First-principles data

fibrous red P, excess electron self-trapped as a small polaron by r2SCAN+rVV10 (remark: no self-trapped carrier was found) -> polaron self-trapping energy 0.00 eV
Hg2ZnTe3 in Cc, Fe on Zn's site by r2SCAN+rVV10 with HSE06 band edges -> zero-phonon line energy E_ZPL for capture of an electron by the defect with charge +1 0.40 eV, lattice reorganization energy λ (e⁻ capture, initial q = +1) 0.10 eV, PL band maximum ħω_max for radiative capture of a CBM electron in charge state +1 0.29 eV, emission FWHM at room temperature for electron capture in charge state +1 0.17 eV
wurtzite AlN in P63mc, B on Al's site next to S on N's site by r²SCAN -> E_rel (lowest found at r = 3.08 Å, q = +1, zero at the nearest pair) 1.40 eV, E_rel (lowest found at r = 3.64 Å, q = +1, zero at the nearest pair) 1.16 eV, E_rel (lowest found at r = 4.37 Å, q = +1, zero at the nearest pair) 0.99 eV
Ga3InSe4 in P6_3mc, missing Se atom (V_Se), on the 2b lattice site, (x, y, z) = (1/3, 2/3, 0.46) by r2SCAN+rVV10 with HSE06 band edges (remark: further charges may be stable) -> trap level Et − Ev (-/0) 1.32 eV, trap depth Ec − Et (-/0) 0.23 eV
Al3AuLa(001) slab in I4mm, outermost layer a half-occupied layer of La, subsurface Au by r²SCAN -> vacuum work function 2.23 eV
Pr5Si2O17Se3F in P-1, missing Si atom (V_Si), crystallographic site 2i, (x, y, z) = (0.12, 0.72, 0.38) by r2SCAN with HSE06 band edges (remark: 4f levels left out) -> trap level Et − Ev (2+/3+) 1.40 eV, trap depth Ec − Et (2+/3+) 4.18 eV, trap level Et − Ev (0/2+) 1.98 eV, trap depth Ec − Et (0/2+) 3.60 eV, trap level Et − Ev (2-/0) 2.24 eV, trap depth Ec − Et (2-/0) 3.34 eV
NiPdO3 in R-3, (01-12) surface, ending in 2 O over Ni by r2SCAN+U -> site-projected magnetic moment of the outermost Ni atoms 1.59 μ_B
Be2CdSe3 in Fdd2, substitutional Fe on the Cd site (Fe_Cd) by r2SCAN with HSE06 band edges -> unpaired electron number in the q = +1 state 5, unpaired electron number in the q = 0 state 4, unpaired electron number in the q = -1 state 3